Formula & Symmetry & Case & Method & Remark & Isotropic ²⁹Si hyperfine coupling a [MHz] & Axial ²⁹Si hyperfine coupling b (A∥ = a + 2b) [MHz] \\
\hline
diamond cubic Si & Fd$\bar{3}$m, #227 & sodium–gold defect pair (Na$_{i}$–Au$_{Si}$), charge -1, spin 1/2, about C1 symmetry, nucleus: Si with 4 Si at 2.36 to 2.37 Å, 3.84 Å from the atom with the most spin & DFT-HSE06 & the isotropic part lacks core polarization & -26.8 & -4.09 \\
4H-SiC & P63mc & B on C's site next to Be on Si's site, 4H polytype, charge 0, spin 1/2, on the hexagonal site of Si and the quasi-cubic site of C, about Cs symmetry, nucleus: Si with 3 C at 1.87 to 1.90 Å and 1 B at 1.96 Å, 1.96 Å from the atom with the most spin, mean of 2 alike & PBEsol on HSE06 geometries & this charge is never the stable one; probably depends on the cell's size; the isotropic part lacks core polarization & -4.64 & -5.28 \\
α-quartz SiO2 & P3221 & Sn on Si's site next to interstitial Na, charge 0, spin 1/2, about C1 symmetry, nucleus: Si with 4 O at 1.60 to 1.63 Å, 3.11 Å from the atom with the most spin & DFT-HSE06 & the isotropic part lacks core polarization & 8.06 & -0.52 \\
zinc-blende SiGe & F-43m & Pd on Si's site, an ordered alloy, charge +1, spin 1/2, about C3v symmetry, nucleus: Si with 4 Ge at 2.40 Å, 5.99 Å from the atom with the most spin, mean of 3 alike & DFT-HSE06 & sensitive to the k-mesh; the isotropic part lacks core polarization & -7.59 & -1.88 \\
β-Si3N4 & P63/m & Sc on Si's site, charge 0, spin 1/2, about Cs symmetry, nucleus: Si with 4 N at 1.71 to 1.74 Å, 1.74 Å from the atom with the most spin, the lower in isotropic coupling's size of 2 such & DFT-HSE06 & the isotropic part lacks core polarization & 24.2 & 0.33 \\
HfSiO$_{4}$ & I4$_{1}$/amd, #141 & tin dopant on a hafnium site (Sn$_{Hf}$), charge +1, spin 1/2, about C1 symmetry, nucleus: Si with 4 O at 1.60 to 1.66 Å, 1.66 Å from the atom with the most spin & r2SCAN on HSE06 geometries & the isotropic part lacks core polarization & 20.8 & -0.66 \\
Si2N2O & Cmc21 & Co on Si's site, charge -2, spin 3/2, about C1 symmetry, nucleus: Si with 1 O at 1.56 Å and 3 N at 1.74 to 1.75 Å, 3.13 Å from the atom with the most spin & DFT-HSE06 & the isotropic part lacks core polarization & -4.62 & -0.57 \\
HfZrO4 & Pc & Si on Hf's site next to Sr on Hf's site, polar orthorhombic phase, Hf and Zr in alternate (001) planes, charge -1, spin 1/2, about C1 symmetry, nucleus: Si with 4 O at 1.66 to 1.68 Å, part of the defect, 3.02 Å from the atom with the most spin & DFT-HSE06 & this charge is never the stable one; the isotropic part lacks core polarization & 14.6 & -0.57 \\
BN & F-43m & O on N's site next to Si on B's site, charge +1, spin 1/2, about Cs symmetry, nucleus: Si with 1 O at 1.66 Å and 3 N at 1.69 to 1.75 Å, part of the defect, 2.54 Å from the atom with the most spin & DFT-HSE06 & this charge is never the stable one; the isotropic part lacks core polarization & -120 & -19.2 \\
zircon (ZrSiO$_{4}$) & - & vacancy–lanthanum defect pair (V$_{O}$–La$_{Zr}$), charge +2, spin 1/2, about C1 symmetry, nucleus: Si with 4 O at 1.61 to 1.65 Å, 2.89 Å from the atom with the most spin & PBEsol on HSE06 geometries & the defect's images may have set the spin's place; the isotropic part lacks core polarization & 10.4 & -0.45 \\